1. Ni3Pt12Al in P4/mmm: r2SCAN meta-GGA calculated band gap with spin-orbit coupling 0.00 eV
2. hexagonal ordered NbTe0.5Se1.5 in P-6m2: r²SCAN+rVV10 calculated band gap with spin-orbit coupling 0.00 eV
3. tetragonal Ir2Rh5Fe in I4/mmm: r2SCAN meta-GGA calculated band gap with spin-orbit coupling 0.00 eV
4. tetragonal In2PtCo2Sc5 in P4/mbm: r2SCAN meta-GGA calculated band gap with spin-orbit coupling 0.00 eV
5. monoclinic Bi2Y6TeSe3 in C2/m: HSE06 hybrid DFT calculated band gap with spin-orbit coupling 0.00 eV
6. orthorhombic Ta5Sr5O17 in Pnnm: HSE06 hybrid DFT calculated band gap with spin-orbit coupling 0.00 eV
7. RhPtCuGa in F-43m: r2SCAN meta-GGA calculated band gap with spin-orbit coupling 0.00 eV
8. tetragonal Pt5YAs in P4/mmm: r2SCAN meta-GGA calculated band gap with spin-orbit coupling 0.00 eV